MgNi<sub>15</sub>Sn<sub>4</sub> (P4/mmm, no. 123)
functional: r2SCAN meta-GGA
field gradient Vzz (Mg): 0.27 ×10²¹ V/m²
field gradient's asymmetry (Mg): 0.00
quadrupole coupling size (Mg): 1.28 MHz
highest NQR line (Mg): 0.383 MHz